Calculated properties

Compound & Space group & System & experiment & Theory & Remark & Electron effective mass [electron masses] \\
\hline
wurtzite BeS & - & - & - & PBE+D3(BJ) & - & 0.42 \\
half-Heusler ScNiSb & - & +1% biaxial strain in the (111) plane & - & DFT-LDA & doubtful: the gap is so narrow that the bands may be inverted & 0.81 \\
CaZn2As2 & P-3m1 & at 4 GPa & - & GGA-PBEsol & doubtful & 0.29 \\
rock-salt CaSe & Fm-3m & -3% biaxial strain in the (001) plane & - & TASK & doubtful & 0.38 \\
cubic CaF2 & - & at 2 GPa & - & GGA-PBE & - & 0.56 \\
Mg2ZnO3 & I4/mmm, tetragonal & - & - & PBE+D3(BJ) & - & 0.29 \\
AlBN2 & P-4m2, tetragonal & +2% biaxial strain in the (110) plane, other dimensions held & - & optB88-vdW & - & 0.42 \\
α-AlH3 & - & - & - & GGA-PBE & - & 0.30 \\
NaTaN2 & R-3m & -2.4% biaxial strain in the (11-20) plane & - & rev-vdW-DF2 & - & 0.59 \\
rutile SnO2 & - & at 1.5 GPa & SnO2 (P42/mnm) at ambient pressure: electron mass = 0.3 m_e (density-of-states) & GLLB-SC & - & 0.25 \\
Mg3STe2 & I-4m2 & - & - & PBEsol+D3 & - & 0.22 \\
c-BAs & - & +0.8% biaxial strain in the (111) plane & - & optB88-vdW & - & 0.31 \\
BeZnS2 & P-4m2, tetragonal & +1% uniaxial strain along [100], other dimensions held & - & r²SCAN & - & 0.41 \\
zircon-type HfSiO4 & - & at 3 GPa & - & WC & doubtful & 3.30 \\
rock-salt BaSe & - & at 3 GPa & - & GLLB-SC & - & 0.40 \\
K2MgZnF6 & Fm-3m, cubic & - & - & GGA-PBEsol & - & 0.52 \\
ordered AlP0.5Sb0.5 & P3m1, trigonal & - & - & GGA-PBE & doubtful: the gap is so narrow that the bands may be inverted & 0.16 \\
Li3As & P6_3/mmc, hexagonal & on the lattice of Li3P & - & GGA-PBEsol & - & 0.26 \\
ScGaN2 & R3m & on the lattice of ScInN2 & - & rSCAN & - & 0.19 \\
Na4IF3 & Pm-3m, cubic & - & - & r²SCAN & - & 0.47 \\
Cu3La2AlO6 & C2/m & - & - & PBE+U & - & 0.80 \\
B2PSb & R3m, rhombohedral & -1.5% uniaxial strain along [0001] & - & PBE+D3 & - & 0.32 \\
BaBe2N2 & I4/mcm, tetragonal & on the lattice of SrBe2N2 & - & GGA-PBEsol & - & 0.40 \\
rock-salt LiCl & - & at 6 GPa & - & GGA-PBEsol & - & 0.41 \\